DFT results

With r²SCAN+rVV10, we obtain for an Er_{Bi} center in BiSbTe3 [P2/m] (atomically ordered alloy) a nearest-neighbour distance dNN of Er (neighbour: Te), charge 0 of 3.06 angstrom and a magnitude of the Er displacement from its lattice site for defect charge 0 of 0.16 angstrom.